First-principles data

| Formula | Space group | System | Method | Remark | Result | observed |
|---|---|---|---|---|---|---|
| tetragonal LaOF | P4/nmm | -1.2% uniaxial strain along [110] | PBEsol | - | avg. transverse strain ε_T 0.305 % | - |
| NiAs-type NiBi | - | - | PBE | - | ρ_calc 11.17 g/cm^3; mean NN distance 2.689 Å; unit-cell edge length a 4.179 Å; unit-cell parameter c 5.260 Å; mean Bi-site bond distance (CN = 6) 2.748 Å | a = 4.07, c = 5.34 Å (NiAs type, 55 at% Ni) |
| CoV2Se4 | C2/m | -1% uniaxial strain along [100] | PET-OMAD-S (machine-learned potential) | - | atomic volume 16 Å3/atom | - |
| GaAlP₂ | No. 156 | - | LDA | - | atomic volume 20 Å3/atom | - |
| Ca₂TiSnO₆ | No. 123 | - | PET-OMat-S (machine-learned potential) | - | atomic volume 13 Å3/atom | - |
| MnCoSSe | No. 187 | - | PBE | doubtful | atomic volume 15 Å3/atom | - |
| GaHfN₂F | No. 187 | - | PET-MAD-S 1.6 (machine-learned potential) | - | compression modulus 187 GPa | - |
| SnHf₃O₈ | No. 156 | +0.5% (0001) biaxial strain | LDA | - | atomic volume 29 Å3/atom | - |
| SiGeO₄ | No. 1 | P1 atomic arrangement with 50% mixed pairs | HSE06@PBE | - | calculated bandgap 6.1 eV | - |
| GaAlNAs | No. 160 | - | PET-MAD-S 1.6 (machine-learned potential) | - | atomic volume 16 Å3/atom | - |
| SnO₂ | - | sheet | PBE | doubtful | electron affinity (EA) 5.8 eV | - |
| CaLu₂ZrCu₄ | No. 166 | - | PBEsol | doubtful: it includes the strain energy of another functional's geometry | E_f -0.1 eV/atom | - |
| In₃GaSe₃S | No. 156 | +1.5% (0001) biaxial strain | LDA | - | atomic volume 27 Å3/atom | - |
| Mg2GeSiO6 | R3 | - | PBE0@PBE | - | calculated minimum direct band gap 7.563 eV | - |
| AgCrO₂ | No. 12 | - | HSE06 | - | maximum site-projected spin moment 2.470 μB | - |
| zinc-blende CdTe | F-43m | - | PBEsol | - | G_VRH 14.03 GPa; aggregate Young's modulus Y (VRH) 37.82 GPa; ΔE relative to the WZ phase -3.19 meV per atom; VRH Poisson's ratio 0.348; aggregate compressional wave velocity V_P 3.214 km s⁻¹ | shear modulus 14.2 GPa, Young's modulus 36.5 GPa (polycrystal, 298 K, hot-pressed), Poisson's ratio 0.4, longitudinal speed of sound 3.08 km/s |